Computed values

| crystal | space group | case | method | remark | result |
|---|---|---|---|---|---|
| (001)-oriented rock-salt CsCl surface | - | 3.5 Å film | r2SCAN+D3(BJ) | doubtful: it includes the strain energy of another functional's geometry | surface energy σ 0.15 J/m2 |
| trigonal Bi6Te5Se | P3m1 | - | PBE+D3(BJ) | - | mean atomic volume 32.9 Å^3/atom |
| Sc2AlN3 | P-3m1 | (10-10) surface, 5.4 Å film | PW91 | - | CBM depth below vacuum 3.14 eV |
| (110)-oriented cubic Na3Bi surface | - | 13.4 Å film | r²SCAN | - | surface energy σ 0.41 J/m2 |